{"compound": "one Re atom on free-standing graphene with a single C vacancy", "method": "HSE06+rVV10 on r2SCAN+rVV10 geometries", "remark": "the same calculation in r2SCAN+rVV10 missed its lab check", "relative energy of the deepest site (zero: adatom on pristine sheet) [eV]": -7.95, "transition-state energy for passing through the sheet, relative to an adatom on the pristine sheet [eV]": -4.19}
{"compound": "one Re adatom on free-standing monolayer 1H-MoS2 with a 21.8° pentagon-heptagon tilt boundary containing Mo-Mo bonds", "method": "HSE06+rVV10 on r2SCAN+rVV10 geometries", "remark": "the same calculation in r2SCAN+rVV10 missed its lab check; the saddle is unconfirmed", "transition-state energy for passing through the sheet, relative to an adatom on the pristine sheet [eV]": -4.40}
{"compound": "one Re atom on free-standing monolayer h-BN with a single B vacancy", "method": "rev-vdW-DF2 on r2SCAN+rVV10 geometries", "remark": "the same calculation in r2SCAN+rVV10 missed its lab check", "relative energy of the deepest site (zero: adatom on pristine sheet) [eV]": -9.01, "transition-state energy for passing through the sheet, relative to an adatom on the pristine sheet [eV]": -7.90}